tetragonal BaTiO₃, +1% biaxial strain in the (110) plane by MACE-MPA-0+D3(BJ) (machine-learned potential) => strain energy 2.191 meV/atom, average in-plane stress (tensile positive) 2.620 GPa
HfZrTi₂N₂ in #4, -3.6% biaxial strain in the (010) plane by PET-OMat-S (machine-learned potential) => strain energy 19.86 meV/atom, average in-plane stress (tensile positive) -4.518 GPa
gamma-CuBr in F-43m, -1% biaxial strain in the (111) plane by PET-MAD-S 1.6 (machine-learned potential) => strain energy 0.895 meV/atom, average in-plane stress (tensile positive) -0.674 GPa
K4CdP2 in R-3m, -1.6% uniaxial strain along [11-20] by SevenNet-l3i5 (machine-learned potential) => strain energy 0.688 meV/atom, axial stress under uniaxial loading (tensile positive) -0.374 GPa